ordered TiCl₁.₅Br₁.₅ in Amm2, orthorhombic by r2SCAN+D3(BJ) -> E_onset (α = 10 μm⁻¹) 1.141 eV, R at 589 nm 11.92 %, 589 nm refractive index 2.030, 589 nm extinction coefficient 0.196, 193 nm refractive index 1.599, 193 nm extinction coefficient 1.060
Ag₃CuS₂ in I4₁/a, tetragonal, (001) biaxial strain, ε = -0.8% by DD-r2SCANH -> E_onset (α = 10 μm⁻¹) 2.568 eV, R at 589 nm 28.77 %, 589 nm refractive index 3.301, 193 nm refractive index 1.969, 193 nm extinction coefficient 1.681
LaLu₂TaO₇ in Cmcm, orthorhombic, (001) biaxial strain, ε = +1.5% by DFT (PBEsol) -> E_onset (α = 10 μm⁻¹) 4.170 eV, R at 589 nm 15.86 %, 589 nm refractive index 2.324, 589 nm extinction coefficient 0.000, 193 nm refractive index 2.223, 193 nm extinction coefficient 0.962
germanium tetrafluoride in I4̄3m, cubic by rev-vdW-DF2 -> E_onset (α = 10 μm⁻¹) 5.780 eV, R at 589 nm 3.378 %, 589 nm refractive index 1.450, 589 nm extinction coefficient 0.000, 193 nm refractive index 1.685, 193 nm extinction coefficient 0.293
pyrite-type GeN₂ by evGW@r2SCAN -> E_onset (α = 10 μm⁻¹) 5.250 eV, R at 589 nm 17.29 %, 589 nm refractive index 2.424, 589 nm extinction coefficient 0.000, 193 nm refractive index 3.013, 193 nm extinction coefficient 0.401
ordered W₀.₇₅Mo₀.₂₅O₃ in I4mm, tetragonal, +2.4% uniaxial strain parallel to [100] by DFT (PBEsol) -> E_onset (α = 10 μm⁻¹) 1.852 eV, 193 nm refractive index 1.474, 193 nm extinction coefficient 0.753
gahnite (zinc aluminate) by HSE06 hybrid DFT -> E_onset (α = 10 μm⁻¹) 6.292 eV, R at 589 nm 7.686 %, 589 nm refractive index 1.767, 589 nm extinction coefficient 0.000, 193 nm refractive index 2.010, 193 nm extinction coefficient 0.158 [experimental value: refractive index 1.807 (gahnite, at 589 nm)]
WTeO6 in R-3 by DFT (PBEsol) -> E_onset (α = 10 μm⁻¹) 2.613 eV, R at 589 nm 24.23 %, 589 nm refractive index 2.939, 589 nm extinction coefficient 0.002, 193 nm refractive index 1.139, 193 nm extinction coefficient 0.937
ordered Sn₀.₂₅Ge₀.₅Si₀.₂₅S₂ in P4̄, tetragonal by r2SCAN meta-GGA -> E_onset (α = 10 μm⁻¹) 3.211 eV, R at 589 nm 19.72 %, 589 nm refractive index 2.597, 589 nm extinction coefficient 0.000, 193 nm refractive index 2.112, 193 nm extinction coefficient 1.694
TlSrF3 in Pm-3m by MS1 -> E_onset (α = 10 μm⁻¹) 4.974 eV, R at 589 nm 6.474 %, 589 nm refractive index 1.683, 589 nm extinction coefficient 0.000, 193 nm refractive index 1.739, 193 nm extinction coefficient 0.877
Li₂TlAsS₄ in I4̄2m, tetragonal by HSE06 hybrid DFT -> E_onset (α = 10 μm⁻¹) 3.701 eV, R at 589 nm 17.25 %, 589 nm refractive index 2.420, 589 nm extinction coefficient 0.000, 193 nm refractive index 2.288, 193 nm extinction coefficient 1.282
SrBi₂TiO₆ in R3, rhombohedral by DD-r2SCANH (remark: doubtful: the result may have an error that comes from the set-up or the analysis) -> E_onset (α = 10 μm⁻¹) 4.454 eV, R at 589 nm 15.94 %, 589 nm refractive index 2.329, 193 nm refractive index 2.507, 193 nm extinction coefficient 1.508
Tl₂RbAsF₆ in Fm3̄m, cubic by HSEsol -> E_onset (α = 10 μm⁻¹) 6.284 eV, R at 589 nm 7.316 %, 589 nm refractive index 1.742, 589 nm extinction coefficient 0.000, 193 nm refractive index 2.605, 193 nm extinction coefficient 0.252
post-perovskite magnesium metagermanate in Cmcm, orthorhombic by RS-DDH -> E_onset (α = 10 μm⁻¹) 6.648 eV, R at 589 nm 8.176 %, 589 nm refractive index 1.801, 589 nm extinction coefficient 0.000, 193 nm refractive index 2.055, 193 nm extinction coefficient 0.129 [experimental value: MgGeO3 (phase not stated): refractive index 1.759 (at 589 nm, greatest principal value)]
arsenic trisulfide in P2₁/m, monoclinic, constrained to the Sb₂S₃ lattice by r2SCAN+D3(BJ) (remark: doubtful) -> E_onset (α = 10 μm⁻¹) 1.173 eV
BeNa₂GeS₄ in I4̄, tetragonal, constrained to the BeAg₂GeS₄ lattice by DFT (PBEsol) -> E_onset (α = 10 μm⁻¹) 3.467 eV, R at 589 nm 18.17 %, 589 nm refractive index 2.486, 589 nm extinction coefficient 0.000, 193 nm refractive index 2.493, 193 nm extinction coefficient 1.321
ScBiO₄ in Cmmm, orthorhombic by SCAN -> E_onset (α = 10 μm⁻¹) 2.503 eV, R at 589 nm 19.21 %, 589 nm refractive index 2.513, 589 nm extinction coefficient 0.320, 193 nm refractive index 2.663, 193 nm extinction coefficient 1.442
CsNaPo in P4/nmm, tetragonal by WC -> E_onset (α = 10 μm⁻¹) 2.528 eV, R at 589 nm 21.42 %, 589 nm refractive index 2.689, 589 nm extinction coefficient 0.280, 193 nm refractive index 0.881, 193 nm extinction coefficient 1.254
NaF₅ in I4₁/amd, tetragonal, at 20 GPa by r2SCAN meta-GGA -> E_onset (α = 10 μm⁻¹) 1.185 eV, R at 589 nm 88.25 %, 589 nm refractive index 0.456, 589 nm extinction coefficient 3.659, 193 nm refractive index 0.491, 193 nm extinction coefficient 0.197
trirutile-type MgBi₂O₆, (001) biaxial strain, ε = -1% by r2SCANh -> E_onset (α = 10 μm⁻¹) 2.758 eV, R at 589 nm 18.41 %, 589 nm refractive index 2.460, 589 nm extinction coefficient 0.299, 193 nm refractive index 1.925, 193 nm extinction coefficient 0.782
HfSn₂PtS₈ in P3m1, trigonal, (0001) biaxial strain, ε = +1.2% by r2SCAN+rVV10 -> E_onset (α = 10 μm⁻¹) 2.005 eV, R at 589 nm 33.79 %, 589 nm refractive index 3.670, 589 nm extinction coefficient 0.604, 193 nm refractive index 2.422, 193 nm extinction coefficient 1.752
cinnabar-type HgSe in P3221, +2.4% shear strain between [11-20] and [1-100] by r2SCAN+rVV10 -> E_onset (α = 10 μm⁻¹) 2.219 eV, R at 589 nm 37.99 %, 589 nm refractive index 4.198, 589 nm extinction coefficient 0.240, 193 nm refractive index 1.085, 193 nm extinction coefficient 1.715 [experimental value: unstrained HgSe (F-43m): refractive index 3.46 (at 589 nm)]
Cu₂HgSiS₄ in I4̄2m, tetragonal by r2SCAN meta-GGA -> E_onset (α = 10 μm⁻¹) 1.960 eV, R at 589 nm 27.25 %, 589 nm refractive index 3.041, 589 nm extinction coefficient 0.625, 193 nm refractive index 2.178, 193 nm extinction coefficient 1.216
CsCaSbCl6 in P312, +1% biaxial strain in the (0001) plane, other dimensions held by DD-r2SCANH -> E_onset (α = 10 μm⁻¹) 6.009 eV, R at 589 nm 6.316 %, 589 nm refractive index 1.671, 589 nm extinction coefficient 0.000, 193 nm refractive index 1.816, 193 nm extinction coefficient 1.979